DFT results

We ran r²SCAN on a pair of substitutional fluorine (replacing copper) and interstitial hydrogen atoms in Cu (copper) [Fm-3m, no. 225] (supercell: 108 sites, separation: 4.36 Å, shared host neighbors: none, Cu neighbors of H: 6) and found that its shortest H-Cu distance is 1.81 Å.